First-principles data

## hydroxylated monoclinic HfO2(-111), with 2.3 terminal OH and 2.3 bridging OH per nm², gain peak (mostly the umbrella of CH3 bonded to Al and Hf) in the infrared difference spectrum (after less before, reacting groups only, field normal to the surface, 20 cm-1 line width) of the step O-H* + AlMe3 → O-AlMe2* + CH4, 1.3 nm² cell
r²SCAN+rVV10 results
remark: such values missed their lab check in r2SCAN+rVV10; the product may have lower forms
harmonic wavenumber: 1260 cm-1

## [TeOF(OH)2]- in aqueous media, sawhorse geometry, spin singlet
B3LYP-D4/C-PCM with no outer waters results
bond length from Te to F: 2.138 Å
bond length from Te to oxo: 1.851 Å
shortest bond length from Te to hydroxide: 2.011 Å
longest bond length from Te to hydroxide: 2.080 Å